First-principles data

Crystal & Symmetry & Case & Functional & Remark & Result \\
\hline
hydroxylated α-cristobalite SiO₂(101) (single silanols, 4.9 OH/nm²) & - & band of the skeletal bend at CH bonded to two C and Ir (mixed with the antisymmetric Ir-C stretch of CH bonded to two C and Ir; the lower in wavenumber of 2 such; one mode per cell) at the reacting site after the step O-H* + Ir(EtCp)(cod) → O-Ir(cod)* + EtCpH (cod = 1,5-cyclooctadiene), A_cell = 1.6 nm² & DFT (PBEsol) & such values missed their lab check in r2SCAN+rVV10; another conformer than in r2SCAN+rVV10; the product may have lower forms & harmonic vibrational frequency 601 cm⁻¹ \\
elementary step Si₃H₈* → SiH₃SiH₂* + SiH₃* on the Si-terminated tetragonal WSi₂(112) slab bearing 6.4 Br per nm² & - & lateral cell area: 1.24 nm² & optB88-vdW//rev-vdW-DF2 & the same calculation in rev-vdW-DF2 missed its lab check on clean surfaces' barriers; the surface itself rearranges; the layer has a lower arrangement that the search missed; the layer rearranges into a higher form than its reference, and a lower one may exist; DFT didn't follow the whole path & activation barrier relative to the adsorbed reactant 1.77 eV \\
diffusion of the Si self-interstitial along the coincidence interface of tetragonal WSi2(110) with Ta-terminated WC-type TaN(0001) & - & matched at 4:9 surface cells, rotated by 0.2°, TaN strained by 3.1% and 2.3% & DFT (PBEsol) & the same calculation in r2SCAN missed its lab check; an idealized interface & energy of the defect at the boundary minus that of the same defect in bulk WSi₂ -2.81 eV \\
ZrSiO₄ (amorphous) & - & reaction Si-O + NH3 → Si-NH2 + H-O of one molecule with one Si-O bond, at one 1.64 Å bond picked for a low transition state, with the attacked Si bonded to 4 O, and the leaving O to 1 Si and 2 Zr at angles of 100° and 137° to the bond, at the transition state & r2SCAN+rVV10 & a learned potential made the glass; other bonds change too & imag. freq. (rest of host fixed) 471 cm⁻¹; d(Si–O) between the attacked and leaving atoms 2.84 angstrom; d(Si–N) between the attacked atom and the N from the molecule 1.79 angstrom; N(molecule)–H(transferred) distance 1.22 angstrom; separation between the departing oxygen and the hydrogen being transferred 1.28 angstrom \\
bixbyite In2O3 & Ia-3 & Zr on In's site next to interstitial O, in its lowest form at each charge & r2SCAN meta-GGA & not checked against measurements & lowest eigenvalue of the elastic dipole tensor in charge state -1, with the Fermi level at the VBM (positive for lattice expansion) 4.0 eV; P2 (principal elastic dipole components ordered P1 ≤ P2 ≤ P3, positive = expansive), q = -1, EF = E_VBM 8.6 eV; largest principal value of the elastic dipole tensor in charge state -1 with the Fermi level at the VBM (positive for lattice expansion) 9.2 eV \\
gas-phase abstraction Ir(acac)(CO)2 + O → Ir(CH3C(O)CHC(CH2)O)(CO)2 + OH & - & acac: acetylacetonate & ωB97M-V//ωB97X-D3(BJ) & - & ratio of the Eckart tunneling-corrected to the uncorrected rate constant for the highest TS at 100 °C 5.2; ratio of the Eckart tunneling-corrected to the uncorrected rate constant for the highest TS at 200 °C 2.8; ratio of the Eckart tunneling-corrected to the uncorrected rate constant for the highest TS at 300 °C 2.1; ratio of the Eckart tunneling-corrected to the uncorrected rate constant for the highest TS at 400 °C 1.7 \\
amorphous In-Ga oxide (In:Ga = 1:2) & - & O atom (neighbours In at 2.08 Å (which has 5 O), In at 2.09 Å (5 O), In at 2.15 Å (5 O)), defect-free, quenched sample 3 & HSE06 ΔSCF on r2SCAN geometries & not checked against measurements; a learned potential made the glass & oxygen 1s core-level binding energy minus its mean value in the film without defects -0.67 eV \\
2H-MoTe2 (P63/mmc) with W on 4.17% of the Mo sites (5.4×10²⁰ cm⁻³) & - & bulk layered crystal, periodic array of neutral dopants, at the undoped r2SCAN+rVV10 lattice, no spin-orbit coupling & TASK on r2SCAN+rVV10 geometries & the same calculation in HSE06 missed its lab check & computed doping-induced change in the separation of the host-like conduction and valence band edges 0.004 eV \\
α-phase AlF₃(112̄0) & - & ligand transfer F* + HI → I* + HF, which hands I to a top Al atom (originally bonded to 5 F), A = 1.39 nm² per surface cell & r2SCAN+rVV10 & not checked against measurements & most strongly bound state energy found, relative to the isolated reactants -1.01 eV; ΔE from the most strongly bound state found to the isolated products 1.37 eV \\
B1 PbSe & - & point defect Ta_Pb & r2SCAN+rVV10 with HSE06 band edges & a further charge may be stable; this method missed its lab check & max. stable charge state q 3 e; lower limit of the stable charge states 0.00 e \\
the aqueous cleavage of the W-N bond of WO2(OH)-NHWO2OH (a cluster model of the oxidised surface of a nitride of W) by water & - & 3 further explicit waters, in pure water, hydrolysis & PBE0-D3(BJ)/SMD//B3LYP-D4 & this method missed its lab check; the change with temperature is unreliable; the metal has fewer neighbors than in many solids, so may react far more easily than its film; the metal may hold too few waters; ωB97M-V's barriers on metals are below measured ones; forms with a further bridge, which can be much lower, were left out & log10(k_Eyring/s⁻¹) per bond at 80 °C in pure water 9.5; log10(k_Eyring/s⁻¹) per bond at 160 °C in pure water 10.1 \\
single-layer CuLaP₂Se₆ with the CuInP₂S₆ structure & - & nonpolar reference, at the polar phase's lattice & HSE06 on r2SCAN+rVV10 geometries & not checked against measurements & relative energy with respect to the polar structure 149.71 meV per 10-atom cell \\
transition state for the gas-phase protolysis reaction ZrCl₄ + HBr → ZrBrCl₃ + HCl & - & on the S = 0 spin surface & ωB97X-D3(BJ) & - & bond-breaking Zr···Cl distance 2.55 angstrom; breaking-bond Zr-Cl MBO 0.63; bond-breaking H···Br distance 1.69 angstrom; breaking-bond H-Br MBO 0.46; Zr···Br separation in the nascent bond 2.74 angstrom; Mayer bond order of the developing zirconium–bromine bond 0.59 \\
H_i defect in amorphous In-Ga-Mg oxide, cation ratio In:Ga:Mg = 1:1:1 & - & charge state -1, H bonded to In (1.80 Å) and Mg (2.03 Å), closest O 2.57 Å away from H & r2SCAN meta-GGA & a learned potential made the glass; this method's wavenumbers just missed their lab check & largest harmonic wavenumber of the hydrogen vibrations 1528 cm⁻¹; QTAIM charge of H -0.51 e \\
atomic O adsorbed on Al/Co-terminated CoAl(110) precovered with 3.3 Al(CH3) per nm² & - & 0.91 nm² cell & rev-vdW-DF2 & the program warned about an electronic state & net QTAIM charge on the adsorbate -1.50 e; ΔΦ (after minus before adsorption) 0.04 eV; ω_max of the adsorbate (harmonic) 511 cm⁻¹ \\
shorted metal-ferroelectric-metal structure of Pca2_1 Hf₀.₅Zr₀.₅O₂(001) with Rh(110) as top and bottom electrodes & - & 8 cation planes thick, ordered alloy, fcc Rh strained to fit the film, abrupt single-domain model, polarization counted from cubic fluorite, polarized from bottom to top, with one O moved from the film's outermost layer into the electrode at the bottom interface, one per 79 Å², neutral cell & RPBE on r2SCAN+rVV10 geometries & the same calculation in r2SCAN+rVV10 missed its lab check; an electrode reconstructed; the defect may be spread over several sites & O transfer energy from the film into the electrode 3.40 eV \\